DFT results

- InGaZnO₄ (amorphous, quench rate = 270 K/ps), O atom (bonded to 2 Ga and 1 Zn; 3.55 Å from the defect) at an O vacancy holding two H (charge 0; as two H on metals; the missing O was bonded to 2 In and 2 Zn; nearest metals Zn at 1.8 Å, Zn at 2.0 Å, In at 2.2 Å, Ga at 3.4 Å and Ga at 3.5 Å): LAK on r²SCAN geometries (remark: such values missed their lab check; a learned potential made the glass; includes a lasting rearrangement of the glass) nuclear quadrupole coupling constant C_Q of ¹⁷O 5.64 MHz